LDA predicts that zinc-blende aluminum arsenide [F-43m] has a calculated E_g of 1.32 eV. In the lab, AlAs (F-43m) shows a band gap of 2.15 eV (zincblende, 300 K, indirect, excitonic gap, photoluminescence).

LDA predicts that GaVF6 [R-3] (+2.25% biaxial strain in the (0001) plane) (remark: doubtful: it relaxed to a cell whose proportions differ from the given one's by over 8%) has a magnetic moment per atom of 0.25 μB per atom.

PET-OMAD-S+D3(BJ) (machine-learned potential) gives Sr2SeI2 [P-3m1] a bulk modulus B_0 of 25 GPa.

r²SCAN+SOC gives Cd3ZnSTe3 [P3m1] a CBM effective mass of 0.11 m_e.